adsorbed CF₄ on the distorted bare c-TaN(100) surface, coverage 0.65 per nm², intact by r2SCAN+rVV10 (remark: the program warned about an electronic state; the thin slab distorts; the surface is metastable, as it has a lower form; at best metastable, as a reacted form is lower in r2SCAN+rVV10) → shortest bond from adsorbate F to surface Ta 2.71 Å, largest change in C-F bond length on adsorption 0.020 Å